Calculated properties

We ran LC-ωPBE-D3(BJ)/SMD//B3LYP-D4 on the splitting of the germanium–hydrogen bond of Ge(SiH3)2(OH)–H (a cluster mimicking SiGe) by HF dissolved in water (plus 3 explicit H2O, etchant conc. 1 M, proceeding directly with no adduct on a path other than the lowest found) (remark: this method missed its lab check; ωB97M-V's barriers for Ge and SiGe are far above those from measured etch rates) and found that its Gibbs energy barrier at 25 °C (largest rise from the reactants or any minimum reached first) is 132.7 kJ/mol.
When Ge-Ge bond oxidation by aqueous peracetic acid (Ge cluster model Ge(OH)3-GeH3) (1 M etchant, +3 explicit H2O, multi-step oxidation) is calculated with r²SCAN-D4/SMD//B3LYP-D4 (remark: this method missed its lab check; ωB97M-V's barriers for Ge and SiGe are far above those from measured etch rates), the Gibbs energy barrier at 25 °C (largest rise from the reactants or any minimum reached first) is 65.3 kJ/mol and the log10 of the Eyring rate per bond in s⁻¹ (25 °C, 1 mol/L of etchant) is 1.4.
We ran DLPNO-CCSD(T)/CBS//B3LYP-D4 plus ωB97M-V/SMD solvation on the aqueous cleavage of the Si-F bond of SiF3-F by HO2⁻ (keeping its O-O bond) (extra explicit waters: 3, etchant: 1 M, mechanism: associative) (remark: this method missed its lab check) and found that its Gibbs energy barrier at 25 °C (largest rise from the reactants or any minimum reached first, even off the path) is 76.5 kJ/mol and its log10 of the Eyring rate per bond in s⁻¹ (25 °C, 1 mol/L of etchant) is -0.6.
When the aqueous oxidation of the Si-Si bond of SiH-Si under the dimer of a nine-atom cage cut from Si(100) and capped with H (a cluster model of silicon) by HO2⁻ (1 M etchant, +3 explicit H2O, multi-step oxidation) is calculated with r²SCAN-D4/SMD//B3LYP-D4 (remark: this method missed its lab check), the Gibbs energy barrier at 25 °C (largest rise from the reactants or any minimum reached first) is 28.3 kJ/mol and the log10 of the Eyring rate per bond in s⁻¹ (25 °C, 1 mol/L of etchant) is 7.8.
When the aqueous cleavage of the Si-O bond of Si(OH)3-OB(OH)3⁻ (a cluster model of borosilicate glass) by water (helped by H3PO4) (extra explicit waters: 3, etchant: 1 M, mechanism: associative) is calculated with ωB97M-V/C-PCM//B3LYP-D4 (remark: this method missed its lab check), the Gibbs energy barrier at 25 °C (largest rise from the reactants or any minimum reached first) is 87.5 kJ/mol and the log10 of the Eyring rate per bond in s⁻¹ (25 °C, 1 mol/L of etchant) is -2.5.
We ran LC-ωPBE-D3(BJ)/SMD//B3LYP-D4 on the aqueous-phase water attack that cleaves the Si-C bond of a low-k carbon-doped oxide model (the SiF3-CH3 cluster) (associative route in pure H₂O, 3 explicit waters in addition to the reactants) (remark: this method missed its lab check) and found that its Gibbs energy barrier at 25 °C (largest rise from the reactants or any minimum reached first) is 149.2 kJ/mol and its log10 of the Eyring rate per bond in s⁻¹ (25 °C, in pure water) is -13.3.
We ran LC-ωPBE-D3(BJ)/SMD//B3LYP-D4 on the aqueous-phase reaction of HF with Si(SiH3)2(OH)-SiH3 (Si cluster model) that breaks the Si-Si bond (extra explicit waters: 2, etchant: 1 M, mechanism: associative, path: alternative to the lowest found) (remark: this method missed its lab check) and found that its Gibbs energy barrier at 25 °C (largest rise from the reactants or any minimum reached first) is 126.4 kJ/mol.
We ran ωB97M-V/SMD//B3LYP-D4 on the aqueous cleavage of the Si-O bond of Si(OSiH3)2(SiH3)-OSiH3 (a cluster model of silicon's native oxide) by acid hydrolysis with H3O⁺ (extra explicit waters: 3, etchant: 1 M, mechanism: associative) (remark: this method missed its lab check; probably too high, as the hydronium must stay beside the bond) and found that its Gibbs energy barrier at 25 °C (largest rise from the reactants or any minimum reached first) is 96.9 kJ/mol, its log10 of the Eyring rate per bond in s⁻¹ (25 °C, 1 mol/L of etchant) is -4.2 and its log10 of the second-order Eyring rate constant per bond in L mol⁻¹ s⁻¹ (25 °C, dilute limit) is -4.2.